Computed values

MgMnZn₂Cl₈, 2D sheet by PBE0 -> EA 2.75 eV
InAlN2 (Pmn21), (100) surface, 4.9 Å film by LDA -> EA 4.76 eV